DFT results

r2SCAN on r2SCAN+rVV10 geometries gives a surface W atom (bonded to 10 W, and to Al of the adsorbate; level with the adsorbate-free surface's top heavy atom) beside intact adsorbed AlMe2(OiPr) on bare (110)-oriented tungsten surface (coverage 0.88 per nm²) (remark: at best metastable, as a reacted form is lower) a ground-state Bader charge of W of -0.44 e and a QTAIM charge of W in the presence of the core hole, including the hole's charge of -1.03 e.